r²SCAN+rVV10 on r²SCAN geometries predicts that one impact of a neutral 25 eV Ar atom on clean Si(100)-p(2×2) asymmetric-dimer surface after addition of 13.5 F/nm² (incident along the normal, on a line that passes 1.99 Å from F 0.9 Å above the top and 1.23 Å from F 0.2 Å below the top, slab at 0 K, at the moment of the greatest force on the projectile) (remark: not checked against measurements; one trajectory, not a mean) has a potential energy (relative to the slab at rest and the projectile far away) of 5.67 eV. DFT-r2SCAN predicts that an In atom (bonded to 6 O; 3.06 Å from the defect) at interstitial H (charge -1; as H on metal; nearest metals Ga at 1.5 Å, In at 1.9 Å, In at 3.1 Å, Ga at 3.2 Å and Ga at 3.2 Å) in amorphous In-Ga oxide (In:Ga = 1:1) (remark: such values missed their lab check, which had only other elements; a learned potential made the glass; usually not the lowest form at this charge) has a quadrupole coupling C_Q of ¹¹⁵In of 293 MHz and a field-gradient asymmetry η of 0.48.